Simulation summary

DFT (r2SCAN) predicts that MgGaAlTe4 in I-4 has a volumetric mass density of 4.57 g/cm3, a formation energy with respect to competing phases of 1 meV per atom and a cohesive energy of 3.12 eV atom⁻¹.

derived from DFT (r2SCAN) gives Bi2Pt2O7 in Fd-3m a band gap of the r2SCAN starting point for G0W0 of 1.05 eV.